Simulation summary

At the PBE0-1/3 level, orthorhombic Sn3Si2Ge in Imm2, #44 (biaxial ε_∥ = -0.5%, (001) plane) (remark: without LO-TO splitting) shows a highest-frequency Γ mode without LO–TO splitting of 405 cm⁻¹.